formula, space group, method, Fermi-level density of states projected onto germanium p orbitals [per eV per atom of any kind]
IrGe2, Fm-3m, r2SCAN meta-GGA, 0.200